{"formula": "wurtzite AlN", "case": "defect pair of zirconium at the aluminum position and the aluminum vacancy, charge -1, spin 1/2, about C1 symmetry, nucleus: N with 3 Al at 1.87 to 1.89 Å, with the most spin", "xc": "HSE06", "a_iso(¹⁴N) [MHz]": 29.0, "¹⁴N dipolar HFCC A_dip (A∥ = A_iso + 2A_dip) [MHz]": 37.8, "quadrupolar coupling constant CQ for nitrogen-14 [MHz]": 5.54, "asymmetry of the EFG tensor": 0.03, "Voronoi spin population of the atom [electrons]": 0.837, "s-orbital spin population in the atom's PAW sphere [electrons]": 0.021}
{"formula": "hexagonal GaN", "case": "ruthenium at the gallium position, charge -1, spin 2, about Cs symmetry, nucleus: N with 3 Ga at 1.90 Å and 1 Ru at 2.13 Å, 2.13 Å from the atom with the most spin", "xc": "PBEsol on HSE06 geometries", "remark": "the ground state is unsure", "a_iso(¹⁴N) [MHz]": 3.37, "¹⁴N dipolar HFCC A_dip (A∥ = A_iso + 2A_dip) [MHz]": 0.76, "quadrupolar coupling constant CQ for nitrogen-14 [MHz]": -0.79, "Voronoi spin population of the atom [electrons]": 0.185}
{"formula": "cubic BN", "case": "defect pair of beryllium at the boron position and beryllium at the boron position, charge -1, spin 1/2, about C2v symmetry, nucleus: N with 3 B at 1.53 to 1.55 Å and 1 Be at 1.68 Å, 2.6 Å from the atom with the most spin, mean of 2 alike", "xc": "PBEsol on HSE06 geometries", "a_iso(¹⁴N) [MHz]": 5.79, "¹⁴N dipolar HFCC A_dip (A∥ = A_iso + 2A_dip) [MHz]": 5.55, "quadrupolar coupling constant CQ for nitrogen-14 [MHz]": -1.17, "Voronoi spin population of the atom [electrons]": 0.094}